{"compound": "β-Si3N4(0001) with 6.0 NH2 and 6.0 NH per nm²", "system": "B atom (in BClH3N2; bonded to N and Cl, and to N of the surface) of the adsorbed product of the step N-BCl2* + N2H4 → N-BCl(NHNH2)* + HCl (earlier: BCl3 binds at N-H and loses Cl as HCl), coverage 0.67 per nm²", "method": "r²SCAN ΔSCF on r²SCAN+rVV10 geometries", "remark": "not checked against measurements; the product may have lower forms", "B 1s CLS relative to B coordinated to 3 Cl in an isolated BCl3 molecule [eV]": -4.82, "B 1s initial-state shift vs. B bound to 3 Cl in BCl3(g) [eV]": -3.80, "screening term in ΔE_B(B 1s) relative to B bound to 3 Cl in BCl3(g) [eV]": -1.02}